{"formula": "monoclinic Sn2OF5", "sg": "C2/m", "case": "S_O, site fraction 1/4", "xc": "AM05", "computed maximum gap around the Fermi energy [eV]": 2.204, "computed HOMO-LUMO gap [eV]": 2.204}
{"formula": "monoclinic RbTlCdSe2", "sg": "C2/m", "case": "As_Se (3-fold site), site fraction 1/12", "xc": "HLE16", "computed maximum gap around the Fermi energy [eV]": 1.471, "computed HOMO-LUMO gap [eV]": 0.983}
{"formula": "monoclinic AlNbO4", "sg": "C2/m", "case": "Ru_Nb, site fraction 1/6", "xc": "DD-PBE0", "computed maximum gap around the Fermi energy [eV]": 3.657, "computed HOMO-LUMO gap [eV]": 3.657, "total spin moment m_s of the cell [Bohr magnetons]": 3, "maximum spin magnetic moment on a single atom [Bohr magnetons]": 1.556}
{"formula": "ScPS4", "case": "neutral Vac_S (site 2 of 4) in a sheet, 36-atom simulation cell", "xc": "HSE06", "computed maximum gap around the Fermi energy [eV]": 2.401, "computed HOMO-LUMO gap [eV]": 2.401}